First-principles data

USr3S6 (space group R-3c), absolute temperature 600 K by r²SCAN+rVV10 -> frequency below which heat is carried (50%) 37 cm-1, frequency below which heat is carried (90%) 177 cm-1
BaCr4S7 (space group P21/c), at 600 K by r²SCAN -> frequency below which heat is carried (50%) 69 cm-1, frequency below which heat is carried (90%) 204 cm-1
ZnO (space group R3m), at 300 K by r²SCAN -> frequency below which heat is carried (50%) 73 cm-1, frequency below which heat is carried (90%) 162 cm-1
Ni(VO)2(PO4)2 (space group P21/c), at 600 K by r²SCAN+U -> frequency below which heat is carried (50%) 71 cm-1, frequency below which heat is carried (90%) 337 cm-1
ZrNiF6 (space group R-3), absolute temperature 300 K by r²SCAN+U -> frequency below which heat is carried (50%) 67 cm-1, frequency below which heat is carried (90%) 197 cm-1
alpha-Ti4Bi2O11, absolute temperature 300 K by r²SCAN -> frequency below which heat is carried (50%) 63 cm-1, frequency below which heat is carried (90%) 321 cm-1
La2CaS4 (space group I-42d), absolute temperature 300 K by r²SCAN -> frequency below which heat is carried (50%) 43 cm-1, frequency below which heat is carried (90%) 130 cm-1
cubic Ni3B7O13I boracite, absolute temperature 300 K by r²SCAN+U -> frequency below which heat is carried (50%) 190 cm-1, frequency below which heat is carried (90%) 683 cm-1
perovskite GaYO3 (space group Pnma), absolute temperature 600 K by r²SCAN -> frequency below which heat is carried (50%) 77 cm-1, frequency below which heat is carried (90%) 276 cm-1
AlPoBr (space group P21/c), at 300 K by r²SCAN+rVV10 -> frequency below which heat is carried (50%) 25 cm-1, frequency below which heat is carried (90%) 231 cm-1
MoGdO4Br (space group P-1), absolute temperature 300 K by r²SCAN -> frequency below which heat is carried (50%) 36 cm-1, frequency below which heat is carried (90%) 192 cm-1
C40 TaSi2 (space group P6422), at 600 K by r²SCAN -> frequency below which heat is carried (50%) 71 cm-1, frequency below which heat is carried (90%) 135 cm-1
BaSO4 (space group Pnma), at 300 K by r²SCAN -> frequency below which heat is carried (50%) 44 cm-1, frequency below which heat is carried (90%) 164 cm-1
CuLuS2 (space group P3m1), absolute temperature 300 K by r²SCAN -> frequency below which heat is carried (50%) 38 cm-1, frequency below which heat is carried (90%) 79 cm-1
Ba3NiTa2O9 (space group P-3m1), at 600 K by r²SCAN+U -> frequency below which heat is carried (50%) 71 cm-1, frequency below which heat is carried (90%) 321 cm-1
AgCeGe (space group P63mc), absolute temperature 300 K by r²SCAN -> frequency below which heat is carried (50%) 41 cm-1, frequency below which heat is carried (90%) 101 cm-1
IrSF (space group R3m), at 600 K by r²SCAN+rVV10 -> frequency below which heat is carried (50%) 60 cm-1, frequency below which heat is carried (90%) 126 cm-1
Sn2CdBeAs4 (space group I-4), absolute temperature 600 K by r²SCAN+rVV10 -> frequency below which heat is carried (50%) 37 cm-1, frequency below which heat is carried (90%) 87 cm-1
pyrite-type CdS2 (space group Pa-3), at 300 K by r²SCAN -> frequency below which heat is carried (50%) 38 cm-1, frequency below which heat is carried (90%) 109 cm-1
GaZnAgS3 (space group Cm), absolute temperature 300 K by r²SCAN -> frequency below which heat is carried (50%) 28 cm-1, frequency below which heat is carried (90%) 107 cm-1
Li3SrMnN3 (space group R-3), at 300 K by r²SCAN -> frequency below which heat is carried (50%) 66 cm-1, frequency below which heat is carried (90%) 177 cm-1
ThPo2Br2 (space group C2/m), absolute temperature 300 K by r²SCAN+rVV10 -> frequency below which heat is carried (50%) 22 cm-1, frequency below which heat is carried (90%) 59 cm-1
Cu2MgSnTe4 (space group P-42m), at 300 K by r²SCAN+rVV10 -> frequency below which heat is carried (50%) 33 cm-1, frequency below which heat is carried (90%) 66 cm-1
rhombohedral Bi (space group R-3m), at 300 K by r²SCAN+rVV10 -> frequency below which heat is carried (50%) 34 cm-1, frequency below which heat is carried (90%) 53 cm-1